Computed values

## CaSnS2 (space group P4/mmm)
HSE06 results
calculated band gap E_g: 0.00 eV

## orthorhombic NaSbSCl2 (space group #63)
r²SCAN results
mean atomic volume: 31.5 Å³/atom

## orthorhombic Nb3BN (space group #63)
r²SCAN results
minimum over directions of the r2SCAN phonon-limited resistivity ρ at 300 K: 20.42 uOhm cm
r2SCAN electrical resistivity anisotropy ratio (max/min): 2.17
phonon-limited resistivity at 77 K from the Ziman formula (r2SCAN): 2.68 uOhm cm
r2SCAN phonon-limited TCR at 300 K: 0.424 % per K
τ_Drude (300 K, r2SCAN): 9.5 fs
ħω_p (r²SCAN): 4.10 eV

## cubic BiIn2Na (space group #225)
r²SCAN results
ΔH_f: -0.12 eV atom⁻¹

## TlPbTeI (space group Ama2)
r²SCAN+rVV10 results
ΔH_f: -0.57 eV atom⁻¹

## hexagonal Hg2Ba (space group #191)
phonons alone in r²SCAN, at 300 K results
electron mean free path λ at 300 K (r2SCAN): 4.5 nm

## cristobalite-type boron arsenate
a calculation of effective masses (r²SCAN on HSE06's structure, without spin-orbit coupling) results
direction-averaged hole mass: 3.16 m_0
DOS effective mass of electrons m_de: 0.66 m_0
smallest principal value of the conduction-band effective mass tensor: 0.62 m_0
heaviest principal electron mass: 0.70 m_0
CB to CB+1 separation ΔE at the CBM k-point: 3.06 eV
hole density-of-states effective mass: 9.32 m_0

## orthorhombic PdSr2H3 (space group #71)
r²SCAN results
ΔH_f: -0.57 eV atom⁻¹